gas-phase reaction Ta(NtBu)(NEtMe)3 + HF → Ta(NtBu)F(NEtMe)2 + HNEtMe by ωB97M(2)//PBE0-D3(BJ) (remark: not checked against measurements) -> reaction enthalpy at 298 K -86.6 kJ/mol
formation of TaF4 and HF from TaF5 and a free H atom via gas-phase abstraction by CCSD(T)//ωB97X-D3(BJ) (remark: the same calculation in ωB97M-V missed its lab check on transition metals' reaction enthalpies; strong spin-orbit coupling is left out) -> reaction enthalpy at 298 K 14.3 kJ/mol
the gas-phase ligand exchange NbF5 + SiH2I2 → NbF4I + SiH2FI by PBE0-D3(BJ)//ωB97X-D3(BJ) (remark: not checked against measurements) -> reaction enthalpy at 298 K -7.3 kJ/mol
the gas-phase reaction Al(CH2CHCH2)(C2H5)2 → Al(CH2CHCH2)(C2H5) + C2H5 by PBE0-D3(BJ) (remark: not checked against measurements) -> reaction enthalpy at 298 K 289.7 kJ/mol, reaction entropy at 298 K and 1 bar 182 J/(mol K)
gas-phase reaction Ge(OEt)4 + H2S → Ge(OEt)3(SH) + EtOH by r2SCAN-D4//PBE0-D3(BJ) (remark: not checked against measurements) -> reaction enthalpy at 298 K -3.6 kJ/mol
gas-phase reaction ZnMe(NHEt) → ZnMe(NH2) + C2H4 by ωB97M(2)//PBE0-D3(BJ) (remark: not checked against measurements) -> reaction enthalpy at 298 K 62.9 kJ/mol
gas-phase reaction SiCl3OC(CH3)(CHC(CH3)(O)) → SiCl3OC(CH3)(CHC(CH2)(O)) + H by ωB97M-V//PBE0-D3(BJ) (remark: not checked against measurements) -> reaction enthalpy at 298 K 385.1 kJ/mol
gas-phase reaction Sn(tBu)(NMe2)3 + H2O → Sn(tBu)(NMe2)2(OH) + HNMe2 by CCSD(T)//PBE0-D3(BJ) (remark: not checked against measurements) -> reaction enthalpy at 298 K -27.5 kJ/mol
the gas-phase protolysis Al(CH3)2Cl + HN(CH3)2 → Al(N(CH3)2)(CH3)2 + HCl by PBE0-D3(BJ)//ωB97X-D3(BJ) -> reaction enthalpy at 298 K 76.1 kJ/mol
homogeneous gas-phase protolytic reaction between Rh(CH2CHCH2)(CO)2 and CH3OH producing Rh(CH3O)(CO)2 and CH3CHCH2 by PW6B95-D3(BJ)//ωB97X-D3(BJ) (remark: the same calculation in ωB97M-V missed its lab check on transition metals' reaction enthalpies) -> reaction enthalpy at 298 K 105.4 kJ/mol
homogeneous gas-phase protolytic reaction between Al(CH3)2Cl and HI producing Al(CH3)2I and HCl by r2SCAN-D4//ωB97X-D3(BJ) -> reaction enthalpy at 298 K 14.4 kJ/mol
the gas-phase reaction InH2(iBu) → InH3 + Me2C=CH2 by r2SCAN-D4//PBE0-D3(BJ) (remark: not checked against measurements) -> reaction enthalpy at 298 K 83.0 kJ/mol
the gas-phase reaction Zr(CH3)2Cp2 → Zr(CH3)2Cp + Cp by ωB97M(2)//PBE0-D3(BJ) (remark: not checked against measurements) -> reaction enthalpy at 298 K 446.7 kJ/mol
the gas-phase reaction Li(iPr-amd) + H2O → Li(OH) + HiPr-amd, iPr-amd: N,N'-diisopropylacetamidinato by r2SCAN-D4//PBE0-D3(BJ) (remark: not checked against measurements) -> reaction enthalpy at 298 K 37.4 kJ/mol
gas-phase reaction dmbd → CH3C(CH2)C(CH2)CH2 + H, dmbd: 2,3-dimethylbutadiene by r2SCAN+rVV10//PBE0-D3(BJ) (remark: not checked against measurements) -> reaction enthalpy at 298 K 355.8 kJ/mol
the gas-phase reaction In(OMe) → InH + HCHO by ωB97M(2)//PBE0-D3(BJ) (remark: not checked against measurements) -> reaction enthalpy at 298 K 186.8 kJ/mol